First-principles data

Crystal, Symmetry, Method, Result
C14 HfMn2, P63/mmc, HSE06+D3, spin moment at the Hf site 0.37 Bohr magnetons; spin moment at the Mn site 4.03 Bohr magnetons
C15 HfZn2, -, rVV10, spin moment at the Hf site 0.32 Bohr magnetons
cubic Laves phase HfCo2, -, optB88-vdW, spin moment at the Hf site 0.06 Bohr magnetons; spin moment at the Co site 0.37 Bohr magnetons
B2 HfCo, Pm-3m, BLYP, spin moment at the Hf site 0.04 Bohr magnetons; spin moment at the Co site 1.03 Bohr magnetons